DFT results

HSE12s predicts that TlI3 (Pnma) has a calculated energy gap of 2.58 eV.

HSE06 predicts that the (100) surface of Ga2O3 (Pbcn) (11.0 Å film) has a calculated energy gap of 4.04 eV. Measurements on bulk Ga2O3 (β, C2/m) find an optical gap of 4.7 eV (single crystal, (100) face, UV transmission).

HSE06 predicts that a (11-20) film of MgZnIn (about 9 Å thick) has a calculated energy gap of 0.00 eV.

r²SCAN predicts that GaAlBi2O6 (Pcc2) has a calculated energy gap of 2.58 eV.

HSE06 predicts that the Co3RbO6 (010) surface (C2/m) (4.2 Å thick layer) (remark: doubtful) has a calculated energy gap of 1.69 eV.

HSE06 gives the (100) surface of Cs2PtH4 (P42/mnm) (9.1 Å film) a calculated energy gap of 3.93 eV.

PBEsol predicts that the pyrite-type RuS2 (110) surface (5.9 Å thick layer) has a calculated energy gap of 0.00 eV. Experimentally, bulk RuS2 (Pa-3) has a band gap of 1.4 eV.

HSE06 predicts that Cd2MgSe3 (P-3m1) has a calculated energy gap of 1.02 eV.

HISS+SOC gives MoYN3 (C2/c) a calculated energy gap of 3.44 eV.

HSE06 predicts that CuMg2As2O8 (P-1) has a calculated energy gap of 4.10 eV.

HSE06 gives AuLiC2 (P-6m2) a calculated energy gap of 2.30 eV.

HISS gives the (010) surface of TiCoNi2Al2 (Cmmm) (18.6 Å film) a calculated energy gap of 0.00 eV.

r²SCAN gives a sheet of 1T-HfSe2 (P-3m1) (1 layer) a calculated energy gap of 0.99 eV. In experiments on bulk HfSe2 (P-3m1), the band gap is 1.13 eV.

HSE06 gives the NiCoB (010) surface (Fdd2) (9.2 Å thick layer) a calculated energy gap of 0.00 eV.

HSE06 gives the (110) surface of Fe5Pt2Pd2Ni (P4mm) (7.5 Å film) a calculated energy gap of 0.00 eV.

HSE06 predicts that the ZnMgS2 (110) surface (Pmn21) (10.1 Å thick layer) has a calculated energy gap of 3.87 eV.